| Compound | Space group | Method | Result |
|---|---|---|---|
| RbNa$_2$I$_3$ | Immm | r2SCAN+rVV10 | electron mass (along c) 0.32 m_e; electron mass (along a) 0.33 m_e; electron mass (along b) 0.34 m_e |
| TiSi$_2$O$_6$ | C2/c | r²SCAN | electron mass (along b) 7.0 m_e; electron mass (at 10° from c) 10 m_e |
| Rb3Re2NCl10 | I4/mmm | r2SCAN+rVV10 | electron mass (in the ab plane) 6.8 m_e; electron mass (along c) 1.4 m_e |
| PtTiS$_4$ | C2/m | r2SCAN+rVV10 | electron mass (at 11° from c) 0.27 m_e; electron mass (along b) 0.61 m_e; electron mass (at 11° from the normal to the bc plane) 2.0 m_e |
| Ba$_2$SeO$_5$ | I4mm | r²SCAN | electron mass (in the ab plane) 0.61 m_e; electron mass (along c) 0.90 m_e |
| Cu2HgO4 | I41/amd | r²SCAN | electron mass (in the ab plane) 1.1 m_e |
| KRhP$_4$O$_{12}$ | C2/m | r²SCAN | electron mass (along c) 2.7 m_e |
| CsCdP | P4/nmm | r2SCAN+rVV10 | electron mass (in the ab plane) 0.21 m_e; electron mass (along c) 1.2 m_e |
| LaMg$_2$CrH$_8$ | P$\bar{3}$m1 | r²SCAN | electron mass (in the ab plane) 1.8 m_e; electron mass (along c) 0.98 m_e |
| PbMnI4 | C2/m | r2SCAN+U+rVV10 | electron mass (along c) 0.37 m_e; electron mass (along b) 0.41 m_e; electron mass (normal to the bc plane) 12 m_e |
| Ac2MgMnS5 | Cmc21 | r²SCAN | electron mass (along a) 0.40 m_e; electron mass (along c) 0.45 m_e; electron mass (along b) 1.0 m_e |
| C$_{16}$H$_{10}$Cl$_4$O$_6$Zn | P$\bar{1}$ | r2SCAN+rVV10 | electron mass (at 6° from [1−10]) 3.4 m_e; electron mass (at 25° from a) 7.9 m_e |